MnPtAl intermetallic [P6₃/mmc, no. 194], (0001)-oriented surface by RPBE → adsorption energy of atomic hydrogen at the GGA-RPBE level -0.03 eV
AgCuAl₂Se₄ (silver copper aluminum selenide) [I4̄2m, no. 121] by r2SCAN → cell volume per atom 23.0 Å³/atom
LaSc₇In₈F₄₈ (lanthanum scandium indium fluoride) [R3, no. 146] by r2SCAN0 → calculated E_gap 9.28 eV
La3HfN4 [R-3m] by r2SCAN → calculated E_gap 0.00 eV
Bi₄TeSe₅ [P3̄m1, no. 164], (011̄4)-oriented surface by r2SCAN+rVV10 → surface energy γ 0.38 J m⁻²
ZnTiN₂ (zinc titanium nitride) [P2₁, no. 4], (101)-oriented surface by r2SCAN+rVV10 → surface energy γ 1.89 J m⁻²
Pt₂CuIn intermetallic [P4/mmm, no. 123], (110)-oriented surface by r2SCAN → surface energy γ 1.60 J m⁻²
spinel zinc cobaltite by r2SCAN+U → net magnetic moment μ 0.00 μB per atom